Calculated properties

With DFT-PBEsol, we obtain for LiMn3O6Rb [C2] a mean distance from the Rb site to its 6 nearest neighbours of 2.632 Å.